compound & symmetry & case & functional & remark & result \\
\hline
baddeleyite-type HfO2 & - & pair made of hafnium-site titanium and oxygen-site carbon, charge -1, spin 1/2, on the O site with 4 Hf at a mean 2.20 Å, about C1 symmetry, nucleus: O with 3 Hf at 2.09 to 2.22 Å and 1 Ti at 2.36 Å, 2.64 Å from the atom with the most spin & PBEsol on HSE06 geometries & this charge is never the stable one & isotropic ¹⁷O HFCC -13.4 MHz; anisotropic ¹⁷O hyperfine coupling constant b (A∥ = a + 2b) -4.47 MHz; ¹⁷O quadrupole coupling constant -1.16 MHz; N↑ − N↓ in the atom's Voronoi cell 0.030 electrons \\
monoclinic ZrO2 & P21/c & C on O's site next to Nb on Zr's site, charge -2, spin 1/2, on the O site with 4 Zr at a mean 2.21 Å, about C1 symmetry, nucleus: O with 3 Zr at 2.14 to 2.25 Å and 1 Nb at 2.20 Å, 2.2 Å from the atom with the most spin & DD-PBE0 on HSE06 geometries & - & isotropic ¹⁷O HFCC -2.02 MHz; anisotropic ¹⁷O hyperfine coupling constant b (A∥ = a + 2b) -4.05 MHz; ¹⁷O quadrupole coupling constant -1.02 MHz; N↑ − N↓ in the atom's Voronoi cell 0.035 electrons \\
theta-Al2O3 & - & oxygen divacancy, charge -1, spin 1/2, on the O site with 3 Al at a mean 1.83 Å and the O site with 3 Al at a mean 1.79 Å, about C1 symmetry, nucleus: O with 4 Al at 1.79 to 2.07 Å, 2.07 Å from the atom with the most spin & r2SCAN on HSE06 geometries & in a test radical the isotropic part was over 25% off the all-electron value & isotropic ¹⁷O HFCC -35.9 MHz; anisotropic ¹⁷O hyperfine coupling constant b (A∥ = a + 2b) -4.59 MHz \\